DFT results

According to r2SCAN with HSE06 band edges, Sb vacancy in IrSbAs [P21/c] (in the growth that favours it most) (remark: further charges may be stable) has a formation energy (charge 0, Fermi level at VBM) of 3.09 eV, a formation energy (charge -1, Fermi level at VBM) of 3.72 eV and a formation energy (charge -2, Fermi level at VBM) of 4.68 eV.
At the r2SCAN level, a neutral Al vacancy in MoAlB MAB phase [Cmcm] (Al-rich) shows an unrelaxed defect formation energy of 2.14 eV and a net moment change of 0.0 μ_B.
At the r2SCAN level, the (10$\bar{1}$1) surface plane of CaCd$_{2}$P$_{2}$ [P$\bar{3}$m1] (Cd termination above P, from the bulk band edges) shows an electron affinity (EA) of 2.8 eV.
At the r2SCAN+rVV10 with HSE06 band edges level, the point defect Al$_\text{Zn}$ in AgZn$_{2}$AlTe$_{4}$ [I$\bar{4}$2m] (in the growth that favours it most) shows a formation energy (charge +1, Fermi level at VBM) of -0.49 eV and a formation energy (charge -1, Fermi level at VBM) of 3.36 eV.
At the r2SCAN with HSE06 band edges level, interstitial H in Ag2Ga2Se3S [C2] shows a trap level E$_{t}$ − E$_{v}$ (+/-) of 1.41 eV and a trap depth E$_{c}$ − E$_{t}$ (+/-) of 0.24 eV.
According to r2SCAN+rVV10 with HSE06 band edges, the point defect Sb$_\text{S}$ in kermesite (antimony oxysulfide) [P$\bar{1}$] (site 2i at 0.49 0.31 0.2, in the growth that favours it most) has a formation energy with the Fermi level at midgap of 1.12 eV.
According to HSE06, the Y$_\text{Al}$–Sc$_\text{Al}$ complex in wurtzite aluminum nitride [P6$_{3}$mc] has a pairing energy (positive if bound) for Fermi level at the valence band maximum of -0.03 eV, a pairing energy (positive if bound) for Fermi level in the middle of the gap of -0.02 eV, a pairing energy (positive if bound) for Fermi level at the conduction band minimum of 0.20 eV and a pairing energy (positive if bound) for neutral defects of -0.02 eV.
At the r2SCAN+rVV10 with HSE06 band edges level, Se vacancy in RbAgSe4 [P212121] (site 4a at 0.13 0.68 0.62) (remark: further charges may be stable) shows a full width at half maximum of the emission band at 300 K for hole capture at charge -1 of 0.48 eV.
According to r2SCAN+rVV10, Hf$_{2}$NbSe$_{6}$ [C2/m] has a layer height h from lowest to highest nucleus of 3.19 angstrom, a layer strain upon isolation from the bulk of 0.0 %, a layer-to-layer distance in the crystal of 6.36 angstrom and a shortest interlayer contact distance d$_{min}$ of 3.80 angstrom.
According to r2SCAN+rVV10 with HSE06 band edges, Sn on Sr's site in Sr2SnS4 [Ama2] (site 4b at 0.25 0.19 0.46) (remark: further charges may be stable) has an unpaired electron count at charge +2 of 0.00, an unpaired electron count at charge +1 of 1 and an unpaired electron count at charge 0 of 0.00.
According to r2SCAN+U, the (110) surface of Mg2VO4 [I41/amd] (ending in half a plane of Mg2O4 over V) has an energy of occupied surface states above the valence band maximum of 0.12 eV and a mean in-plane tensile surface stress of -0.1 N/m.
At the r2SCAN+rVV10 level, a random alloy of W0.881Mo0.119S2 [P63/mmc] shows an atomic volume of 18 A^3/atom.